{"formula": "Ga2TeS", "sg": "R3m", "case": "nanosheet, 4L", "xc": "r2SCAN+D3(BJ)", "remark": "doubtful", "electron affinity [eV]": 5.67}
{"formula": "Al2NP", "sg": "P-4m2", "case": "(100)-oriented surface, d_slab = 8.9 Å", "xc": "PBEsol+D3", "remark": "doubtful: it includes the strain energy of another functional's geometry", "surface energy [J/m²]": 1.35}
{"formula": "K3SO2", "sg": "P3", "xc": "DFT (PBE)", "mean electron effective mass [electron masses]": 0.68}
{"formula": "Mg3ZnSO3", "sg": "Amm2", "xc": "DFT (PBEsol)", "mean distance from S to its 6 nearest neighbours [Å]": 2.359}
{"formula": "MgTaNbO6", "sg": "P42nm", "case": "(100)-oriented surface, d_slab = 9.5 Å", "xc": "DFT (PBE)", "theoretical band gap [eV]": 2.88}
{"formula": "ThCr2Si2-type BaRh2As2", "case": "(101)-oriented surface, d_slab = 3.8 Å", "xc": "r2SCAN meta-GGA", "work function [eV]": 4.33}
{"formula": "Sn2GeSe6", "sg": "P-31m", "case": "nanosheet, 3L", "xc": "LAK", "electron affinity [eV]": 5.27}
{"formula": "NbWMo", "sg": "Fmm2", "xc": "DFT-LDA", "lattice constant a [Å]": 3.159, "lattice constant b [Å]": 4.487, "lattice constant c [Å]": 13.40, "density [g/cm³]": 13.03, "mean distance to the nearest neighbour [Å]": 2.701, "shortest distance between two atoms [Å]": 2.679}
{"formula": "GaAl2B5N8", "sg": "Pm", "xc": "DFT (PBEsol)", "formation energy [eV per atom]": -0.92}
{"formula": "ilmenite cadmium metastannate", "sg": "R-3", "case": "(0001)-oriented surface, d_slab = 15.0 Å", "xc": "DFT (PBE)", "remark": "doubtful: it includes the strain energy of another functional's geometry", "surface energy [J/m²]": 0.49}
{"formula": "Cs2CuNbSe4", "sg": "Fddd", "case": "(100) surface, 4.3 Å film", "xc": "DFT (PBE)", "work function [eV]": 3.48}
{"formula": "Hg2SiO4", "sg": "Fddd", "case": "sheet, 1 layer", "xc": "HSE06@PBE", "theoretical smallest direct gap [eV]": 4.577}
{"formula": "SrCdF4", "sg": "R-3m", "case": "point defect Ag_{Sr}, 1 in every 4 substituted", "xc": "MACE-MPA-0 (machine-learned potential)", "substitution energy [eV]": 8.62}
{"formula": "NiRhCuAl", "sg": "Pmm2", "xc": "DFT (PBE)", "density of states within about 0.2 eV of the Fermi level [states/eV per atom]": 0.848, "mean Fermi velocity [10⁵ m/s]": 2.751}
{"formula": "Sc3InN4", "sg": "I4/mmm", "case": "point defect C_{N} (next to 2 In and 4 Sc), x_C = 25%", "xc": "DFT (PBEsol)", "theoretical gap between filled and empty levels [eV]": 0.000}
{"formula": "Pd", "sg": "Fm-3m", "case": "Pt substituting for Pd, 1 in 27", "xc": "SevenNet-l3i5 (machine-learned potential)", "substitution energy [eV]": -0.14}